Formula & Functional & Remark & Result \\
\hline
cubic Pt(111)/rhombohedral KNdTe$_2$(10$\bar{1}$4) junction & r2SCAN+rVV10 & this method failed a lab check: work of separation & work of separation 1.69 J/m² \\
Pm-3m ScPt3(111) on P-6m2 WN(0001) & r2SCAN+rVV10 & - & work of separation 5.90 J/m²; shortest distance across 2.70 Å; contact potential -0.38 eV \\
Pca21 HfO2(100) on R-3c Fe2O3(10-11) & r2SCAN+rVV10 & - & work of separation 1.91 J/m²; shortest distance across 1.91 Å; interface dipole 0.62 eV \\
tetragonal HgCdTe$_2$(001) [zincblende (100)]/orthorhombic RuAs$_2$(101) junction & r2SCAN+rVV10 & - & work of separation 0.90 J/m²; shortest distance across 2.64 Å; interface dipole -0.35 eV \\
P63/mmc Cr2AlC(0001) on Pnma SrIn2O4(001) & r2SCAN+rVV10 & this method failed a lab check: work of separation & work of separation 2.22 J/m² \\
orthorhombic GdScO$_3$(110)/hexagonal GaN(10$\bar{1}$0) junction & r2SCAN+rVV10 & - & work of separation 2.06 J/m²; shortest distance across 1.89 Å; interface dipole -0.40 eV \\
cubic V$_3$Sn(110)/cubic AlSb(110) junction & r2SCAN+rVV10 & this method failed a lab check: work of separation & work of separation 3.43 J/m² \\
Sn(100)/Ga$_2$O$_3$(100) (β-gallia type) interface & r2SCAN+rVV10 & this method failed a lab check: a work of adhesion's change between two substrates & work of separation 0.41 J/m²; work of adhesion (at most twice the metal's surface energy) 0.41 J/m²; contact angle 108 degrees \\
Sn(100)/scheelite-type BaWO$_4$(101) interface & r2SCAN+rVV10 & this method failed a lab check: a work of adhesion's change between two substrates & work of separation 0.41 J/m²; work of adhesion (at most twice the metal's surface energy) 0.41 J/m²; contact angle 108 degrees \\
tetragonal ZnSnSb$_2$(110)/SnSe(100) (Pnma) junction & r2SCAN+rVV10 & - & work of separation 0.33 J/m²; shortest distance across 2.57 Å; interface dipole 0.65 eV \\
trigonal CaCd$_2$As$_2$(0001)/hexagonal AcCl$_3$(10$\bar{1}$0) junction & r2SCAN+rVV10 & - & work of separation 0.34 J/m²; shortest distance across 2.93 Å; interface dipole -0.52 eV \\
orthorhombic NiGe(101)/orthorhombic ScSi(111) junction & r2SCAN+rVV10 & - & work of separation 2.84 J/m²; shortest distance across 2.19 Å; contact potential 0.56 eV \\
Cu$_3$Au(111)/CrB-type TaB(111) interface & r2SCAN+rVV10 & - & work of separation 3.40 J/m²; work of adhesion (at most twice the metal's surface energy) 3.26 J/m²; contact angle 0 degrees; spacing 1.83 Å \\
In(101)/B-terminated aluminium diboride-type HfB$_2$(0001) interface & r2SCAN+rVV10 & - & work of separation 2.44 J/m²; work of adhesion (at most twice the metal's surface energy) 1.03 J/m²; contact angle 0 degrees; spacing 2.25 Å \\
Ag(001)/TiSi$_2$(111) (C54 type) interface & r2SCAN+rVV10 & - & work of separation 1.82 J/m²; work of adhesion (at most twice the metal's surface energy) 1.82 J/m²; contact angle 66 degrees; spacing 1.77 Å \\
P21/c XeF4(10-2) on Pnma LaYO3(100) & r2SCAN+rVV10 & - & work of separation 1.88 J/m²; shortest distance across 1.94 Å; interface dipole 1.62 eV \\